Calculated properties

We ran LAK on r2SCAN geometries on Re-doped β-Ga$_{2}$O$_{3}$ (C2/m, 8.33% of Ga sites substituted, 3.2×10²¹ cm⁻³) (neutral impurity under periodic boundary conditions, site surrounded by 6 O, cell held at the undoped r2SCAN lattice, without spin-orbit coupling) (remark: the same calculation in HSE06 missed its lab check; the band is ill-defined, so it's taken as rigid; dopant states pin the Fermi level, so the carrier count is an estimate) and found that its Fermi level above the valence band edge is 4.050 eV and its rise of the absorption edge is 0.790 eV.
When the second transition state in the aqueous cleavage of the Al-N bond of Al(OH)2(H2O)-NHAl(OH)2(H2O) (a cluster model of AlN) by HF2⁻ (3 further explicit waters, etchant at 1 mol/L, a path on which the metal first binds the new group; at this point: Al-F forms) is calculated with B3LYP-D4/C-PCM, the magnitude of the imaginary frequency is 107 cm-1.
We ran PBEsol on HSE06 geometries on Pd on a lattice site in cubic diamond (carbon) (charge -2, spin 1, about C3v symmetry, nucleus: Pd with 12 C at 1.88 to 2.56 Å, part of the defect and with the most spin) (remark: transition-metal guests' couplings missed their lab check; the orbital term is left out, and may be large) and found that its axial ¹⁰⁵Pd hyperfine coupling b (A∥ = a + 2b) is 18.8 MHz.
We ran r2SCAN+rVV10 on an N atom (in BClH3N2; bonded to H, B and N) of the adsorbed product of the step N-BCl2* + N2H4 → N-BCl(NHNH2)* + HCl (earlier: BCl3 binds at N-H and loses Cl as HCl) on β-Si3N4(0001) with 6.0 NH2 and 6.0 NH per nm² (coverage 0.67 per nm²) (remark: the product may have lower forms) and found that its bond length N-H is 1.01 Å, its bond length N-B is 1.41 Å, its bond length N-N is 1.42 Å and its height above the adsorbate-free surface's top heavy atom is 2.3 Å.